Calculated properties

At the DFT-PBEsol level, a (101)-oriented surface of tetragonal Fe₂B (6.4 Å film) shows a DOS within ~0.2 eV of EF of 0.807 states/eV per atom, a spin polarization near the Fermi level of -35.47 % and a largest atomic spin magnetic moment of 2.390 μ_B.
At the DFT (LDA) level, a (010)-oriented surface of CaSn [No. 63] (22.6 Å film) shows a DOS within ~0.2 eV of EF of 0.460 states/eV per atom.
At the PBE+D2 level, B27 TiSi shows a DOS within ~0.2 eV of EF of 0.298 states/eV per atom.
At the DFT (LDA) level, a (001)-oriented surface of AuAg₃ [No. 12] (9.8 Å film) shows a DOS within ~0.2 eV of EF of 0.273 states/eV per atom.
According to DFT-PBE, orthorhombic NiGe [No. 62] has a DOS within ~0.2 eV of EF of 0.291 states/eV per atom.
According to DFT-PBEsol, a (110)-oriented surface of MnCoNi₂B₂ [No. 42] (7.2 Å film) has a DOS within ~0.2 eV of EF of 0.750 states/eV per atom, a spin polarization near the Fermi level of -8.40 % and a largest atomic spin magnetic moment of 3.325 μ_B.
At the DFT-r2SCAN level, the (100) surface of Hf3NbN4 [C2/m] (10.4 Å film) shows a DOS within ~0.2 eV of EF of 0.480 states/eV per atom.
At the PBE+D3 level, a (100)-oriented surface of CaMg [No. 65] (3.9 Å film) shows a DOS within ~0.2 eV of EF of 0.916 states/eV per atom.
At the DFT-PBE level, a (001)-oriented surface of ordered Hf₀.₅Zr₀.₅N [No. 141] (6.8 Å film) shows a DOS within ~0.2 eV of EF of 0.372 states/eV per atom.
According to DFT-r2SCAN, LaAl₂Ge₂ [No. 164] has a DOS within ~0.2 eV of EF of 0.340 states/eV per atom.
According to DFT-PBE, a (110)-oriented surface of tetragonal IrV (7.7 Å film) has a DOS within ~0.2 eV of EF of 1.326 states/eV per atom.
At the DFT-r2SCAN level, a (112̄0)-oriented surface of CSi₃ [No. 156] (10.1 Å film) shows a DOS within ~0.2 eV of EF of 0.133 states/eV per atom.